Calculated properties

GaCuRhZr in F-43m; r²SCAN; states at the Fermi level per eV per atom of its element (Zr 4d): 1.08; states at the Fermi level per eV per atom of its element (Rh 4d): 0.52; states at the Fermi level per eV per atom of its element (Cu 3d): 0.27; states at the Fermi level per eV per atom of its element (Ga 4s): 0.031; states at the Fermi level per eV per atom of its element (Ga 4p): 0.48
Rh5RuB4 in C2/m, 99Ru Mössbauer parameters; r²SCAN; isomer shift against Ru metal (Ru): -0.30 mm/s; quadrupole coupling (Ru): -0.70 mm/s; field gradient Vzz (Ru): -8.98 ×10²¹ V/m²; field gradient's asymmetry (Ru): 0.06
PtCs2Br2Cl2 in Pmm2; r2SCAN+rVV10 shifted to the HSE06 gap; refractive index at 589 nm (along a): 1.66; refractive index at 589 nm (along b): 1.83; refractive index at 589 nm (along c): 1.82
LiAsSe2 in Cc; r²SCAN; gap slope with pressure: -134 meV/GPa; theoretical gap slope with log volume: 3.01 eV; theoretical least direct gap slope with log volume: 2.61 eV; hydrostatic bulk modulus: 22.4 GPa